Simulation summary

transition-state theory on optB88-vdW//r2SCAN+rVV10 gives the reaction Ru(chd)(CO)3 → C9H7O3Ru* + H* (by C-H scission; Ru(chd)(CO)3 = tricarbonyl(1,3-cyclohexadiene)ruthenium) at a full inhibitor layer of acetic acid (bound by AcOH → C2H3O2* + ½ H2; 7.6 per nm²), less one molecule per cell, on clean Ru(0001) (10 Pa gas pressure, 1.57 nm² cell) (remark: not checked against measurements; a product has no bond to the surface, and might desorb; assumes that the H is carried off; with estimated vibrations) a log10 of the site-normalised net rate (s⁻¹) at 150 °C, parallel reactions not considered of -18.1, a log10 of the site-normalised net rate (s⁻¹) at 250 °C, parallel reactions not considered of -15.4 and a log10 of the site-normalised net rate (s⁻¹) at 350 °C, parallel reactions not considered of -13.5.
transition-state theory on rev-vdW-DF2//r2SCAN+rVV10 predicts that the reaction O-H* + Hf(MeCp)2Me(OMe) → O-Hf(MeCp)2(OMe)* + CH4 (Hf(MeCp)2Me(OMe) = methoxo(methyl)bis(methylcyclopentadienyl)hafnium) at a full inhibitor layer of trimethoxy(propyl)silane (bound by Si(nPr)(OMe)3 + H* → SiC5H13O2* + CH4O; 2.8 per nm²), less one molecule per cell, on a-SiO2 (4.1 OH/nm²) (10 Pa gas pressure, 1.45 nm² cell) (remark: not checked against measurements; a spectator ligand has slipped on or left its metal; an unconfirmed saddle; one patch of a glass that a learned potential made; the separated products may be too high; the slab has a lower form; with estimated vibrations) has a log10 of the site-normalised net rate (s⁻¹) at 150 °C, parallel reactions not considered of -7.8, a log10 of the site-normalised net rate (s⁻¹) at 250 °C, parallel reactions not considered of -6.9 and a log10 of the site-normalised net rate (s⁻¹) at 350 °C, parallel reactions not considered of -6.2.
transition-state theory on rev-vdW-DF2//r2SCAN+rVV10 gives the reaction O-H* + MoO2Br2 → O-MoO2Br* + HBr at a full inhibitor layer of aniline (bound by aniline + OH* → C6H6N* + H2O; 4.5 per nm²), less one molecule per cell, on a-Al2O3 (7.2 OH/nm²) (10 Pa gas pressure, 1.11 nm² cell) (remark: not checked against measurements; from a constrained structure, not a true saddle; one patch of a glass that a learned potential made; the products lie above the transition state; the slab has a lower form; with estimated vibrations) a log10 of the site-normalised net rate (s⁻¹) at 250 °C, parallel reactions not considered of -6.8, a log10 of the site-normalised net rate (s⁻¹) at 400 °C, parallel reactions not considered of -5.5 and a log10 of the site-normalised net rate (s⁻¹) at 550 °C, parallel reactions not considered of -4.6.
transition-state theory on optB88-vdW//r2SCAN+rVV10 predicts that the reaction [C5H7O2]* + Hf(MeCp)2Me(OMe) → Me* + [C5H7O2]Hf(MeCp)2(OMe) (Hf(MeCp)2Me(OMe) = methoxo(methyl)bis(methylcyclopentadienyl)hafnium) at a full inhibitor layer of acetylacetone (enol) (bound by Hacac + NH2* → C5H7O2* + NH3; 3.4 per nm²), less one molecule per cell, on amorphous Si3N4 with 4.3×10¹⁴ cm⁻² NH2 and 4.3×10¹⁴ cm⁻² NH (10 Pa gas pressure, 1.16 nm² cell) (remark: not checked against measurements; a higher saddle may lie on the way; an unconfirmed saddle; its edge-sharing tetrahedra may be unusually reactive; one patch of a glass that a learned potential made; the slab has a lower form; with estimated vibrations) has a log10 of the site-normalised net rate (s⁻¹) at 150 °C, parallel reactions not considered of -32.3, a log10 of the site-normalised net rate (s⁻¹) at 250 °C, parallel reactions not considered of -27.1 and a log10 of the site-normalised net rate (s⁻¹) at 350 °C, parallel reactions not considered of -23.6.
transition-state theory on optB88-vdW//r2SCAN+rVV10 predicts that the reaction [C2H3O2]* + AlMe2(OiPr) → Me* + [C2H3O2]AlMe(OiPr)* (AlMe2(OiPr) = isopropoxodimethylaluminium) at a full inhibitor layer of acetic acid (bound by AcOH → C2H3O2* + ½ H2; 6.7 per nm²) on clean Cu(111) (10 Pa gas pressure, 1.48 nm² cell) (remark: not checked against measurements; a chelated product may be lower; from a constrained structure, not a true saddle; with estimated vibrations) has a log10 of the site-normalised net rate (s⁻¹) at 150 °C, parallel reactions not considered of -1.8, a log10 of the site-normalised net rate (s⁻¹) at 250 °C, parallel reactions not considered of -1.8 and a log10 of the site-normalised net rate (s⁻¹) at 350 °C, parallel reactions not considered of -1.7.
transition-state theory on ωB97M-V//r2SCAN+rVV10 predicts that the reaction BuPO3H2 → O2P(OH)Bu* + H* (by O-H scission; BuPO3H2 = butylphosphonic acid) on a-HfO2 (6.7 OH/nm²) (10 Pa gas pressure, 1.19 nm² cell) (remark: r2SCAN+rVV10 missed its lab check on sticking probabilities; a lower path may exist; one patch of a glass that a learned potential made; the product can fall back, so it assumes a further step that takes 1 s; with estimated vibrations) has a log10 of the site-normalised net rate (s⁻¹) at 150 °C, parallel reactions not considered of -0.2, a log10 of the site-normalised net rate (s⁻¹) at 250 °C, parallel reactions not considered of -0.4, a log10 of the site-normalised net rate (s⁻¹) at 350 °C, parallel reactions not considered of -0.6 and a log10 of the site-normalised net rate (s⁻¹) at 450 °C, parallel reactions not considered of -2.3.
transition-state theory on r2SCAN+rVV10 predicts that the reaction Ta(NtBu)(NMe2)3 → C10H26N4Ta* + H* (by C-H scission; Ta(NtBu)(NMe2)3 = (tert-butylimido)tris(dimethylamido)tantalum) at a full inhibitor layer of (dimethylamino)trimethylsilane (bound by SiMe3(NMe2) → SiC5H14N* + ½ H2; 2.0 per nm²) on clean W(110) (10 Pa gas pressure, 1.48 nm² cell) (remark: not checked against measurements; assumes that the H is carried off; the inhibitors move aside, over an unknown barrier; with estimated vibrations) has a log10 of the site-normalised net rate (s⁻¹) at 150 °C, parallel reactions not considered of -12.6, a log10 of the site-normalised net rate (s⁻¹) at 250 °C, parallel reactions not considered of -11.5 and a log10 of the site-normalised net rate (s⁻¹) at 350 °C, parallel reactions not considered of -10.7.
transition-state theory on optB88-vdW//r2SCAN+rVV10 gives the reaction MoOF4 → MoOF3* + F* on pristine (100) surface of TiN (10 Pa gas pressure, 1.16 nm² cell) (remark: r2SCAN+rVV10 missed its lab check on sticking probabilities; the product can fall back, so it assumes a further step that takes 1 s) a log10 of the site-normalised net rate (s⁻¹) at 150 °C, parallel reactions not considered of 1.5, a log10 of the site-normalised net rate (s⁻¹) at 250 °C, parallel reactions not considered of 3.1, a log10 of the site-normalised net rate (s⁻¹) at 350 °C, parallel reactions not considered of 2.8 and a log10 of the site-normalised net rate (s⁻¹) at 450 °C, parallel reactions not considered of 2.3.